Calculated properties

scalar-relativistic CCSD(T) run on an isolated pair of neutral Mg and Zr atoms, lowest electronic state found, relative to the separate atoms (remark: not checked against measurements) finished: interatomic potential at 0.6 Å = 550.6 eV, interatomic potential at 0.7 Å = 325.8 eV, interatomic potential at 0.8 Å = 207.7 eV, interatomic potential at 0.9 Å = 140.5 eV, interatomic potential at 1 Å = 98.16 eV, interatomic potential at 1.1 Å = 67.67 eV
r2SCAN-D4//PBE0-D3(BJ) run on gas-phase reaction SiH2(NMe2)2 → SiH(NMe2) + HNMe2 (remark: not checked against measurements) finished: HTS − H_reactants at 298 K, single step = 263.4 kJ/mol
HSE06+rVV10 on r2SCAN+rVV10 geometries run on single Au atom on freestanding h-BN monolayer with a 21.8° tilt grain boundary of pentagon-heptagon (5-7) pairs containing N-N bonds, landing site when arriving from above, periodic 96-atom sheet (remark: the cell has a second, opposite boundary) finished: energy of the highest occupied state referenced to the atom-side vacuum level = -5.30 eV, LUMO energy referenced to vacuum at the atom-bearing face = -3.44 eV
r2SCAN+rVV10 run on amorphous Si2N2O surface model with NH2, OH and NH groups at respective areal densities of 1.7, 3.4 and 3.4 nm⁻², HfCl4 adsorbed on a full inhibitor layer of (dimethylamino)trimethylsilane (bound by SiMe3(NMe2) + H* → SiC3H9* + C2H7N; 2.5 per nm²), 1.18 nm² surface unit cell (remark: one patch of a glass that a learned potential made; the slab has a lower form) finished: nearest-neighbour distance from the molecule's Cl to surface H = 2.55 angstrom, nearest-neighbour distance from the molecule's Hf to surface N = 2.33 angstrom, precursor Hf height relative to the top of the undisturbed layer (highest heavy atom) = -1.1 angstrom, net molecular charge in the adsorbed state (Bader partitioning) = -0.07 e
ωB97M-V//ωB97X-D3(BJ) run on gaseous GeMe(NH2)2, name: diamido(methyl)germanium finished: Ge 4p character of the excess-electron orbital in the relaxed anion = 50 %, Ge 4s character of the excess-electron orbital in the relaxed anion = 23 %, H 1s character of the excess-electron orbital in the relaxed anion = 8 %, C 2p character of the excess-electron orbital in the relaxed anion = 7 %, N 2p character of the excess-electron orbital in the relaxed anion = 7 %, excess-electron orbital RMS radius (optimised anion) = 1.9 angstrom
r2SCAN on HSE06 geometries run on wurtzite ZnO [P63mc], vacancy of Zn next to interstitial H, charge 0, spin 1/2, about C1 symmetry, nucleus: Zn with 4 O at 1.94 to 2.00 Å, 2.0 Å from the atom with the most spin, the lower in isotropic coupling's size of 2 such finished: quadrupole coupling constant of ⁶⁷Zn = 13.1 MHz, ∫(ρ↑ − ρ↓) dV over the atom's Voronoi cell = 0.010 electrons
HSE06 on r2SCAN geometries run on cubic indium arsenide [F-43m, cubic], (112) APB, laterally translated relative to the ideal structure, mean value for the two inequivalent boundaries (remark: not checked against measurements; the cell has little or no gap; the two boundaries charge each other, so it depends on their spacing) finished: fault energy per unit area = 620 mJ/m²
PBE0-D3(BJ)/SMD//B3LYP-D4 run on the aqueous reaction H2O2 + Ga(OH)2(OGaF2(H2O))(H2O) → GaF2(OOH)(H2O) + Ga(OH)3(H2O), undissociated molecules at 1 mol/L in pure water, no explicit solvent (remark: checked against only a few measurements) finished: G(products) − G(reactants) at 25 °C = 58.4 kJ/mol